Computed values

[r²SCAN] LiSr2(CN2)I3 (Fd-3m, No. 227): Li-projected mean phonon frequency = 214 cm^-1, Sr-projected mean phonon frequency = 105 cm^-1, C-projected mean phonon frequency = 853 cm^-1, N-projected mean phonon frequency = 552 cm^-1, I-projected mean phonon frequency = 70 cm^-1